Crystal; Space group; Case; expt.; Theory; Result
RuNi; R-3m; Pt substitutional on Ni (Pt_Ni), -0.8% biaxial strain in the (0001) plane (cubic {111}), 12.5% Pt substitution; -; DFT-LDA; "a-axis length 2.549 Å; cell parameter along the c axis 12.63 Å; average bond length at the dopant site (12 nearest neighbors) 2.586 Å; volume change per atom 1.803 %"
chromium; Im-3m; -; a = 2.878 Å (bcc), density 7.2 g/cm³ (bcc, 293 K); GGA-PBEsol; "a-axis length 2.813 Å; mass density 7.762 g/cc; average nearest-neighbor distance 2.436 Å; shortest nearest-neighbor distance 2.436 Å"